Calculated properties

compound & space group & system & experimental value & functional & remark & result \\
\hline
WMoTe4 & P-3m1 & -0.8% biaxial strain in the (0001) plane & - & rev-vdW-DF2 & - & CBM effective mass 0.46 m_0 \\
cubic Mn2SiO4 & Fd-3m, No. 227 & - & Mn2SiO4 (Pnma): bulk modulus 128 GPa (298 K, isothermal) & PET-OMat-S (machine-learned potential) & not the ground state & bulk modulus B0 161 GPa \\